Crystal, System, Functional, Remark, "log₁₀ A (pre-exponential factor A in s⁻¹, with zero-point correction, 900 °C)"
organosilica glass (SiCOH) with equimolar CH3 and Si (model composition Si22C22O33H66), "reaction Si-CH3 + HBr → Si-Br + CH4 of one molecule with one Si-CH3 bond, typical single bond (1.84 Å), attacked Si coordinated by O (1.63, 1.63, 1.63 Å) and C (1.84 Å), leaving C with 3 H and 1 Si neighbours at 111°, 111° and 111° to the bond", transition-state theory on r²SCAN+rVV10, not checked against measurements; the glass is a bond-switching model; no tunnelling or back reaction, 12.9